α-cristobalite SiO₂(101) slab bearing 4.9 NH₂ per square nanometer of surface, band of the rock of CH3 bonded to C (mixed with the rock of CH2 bonded to C and N; the 3rd highest in wavenumber of 3 such; 2 modes per cell) at the reacting site after the step N-H* + Hf(NEtMe)4 → N-Hf(NEtMe)3* + HNEtMe, simulation cell of 1.6 nm²
functional: DFT-PBEsol
remark: not checked against measurements; one of several forms of this termination; the product may have lower forms; rough, from few k-points
per-cell infrared absorption intensity summed over x and y in the surface plane: 2.6 km/mol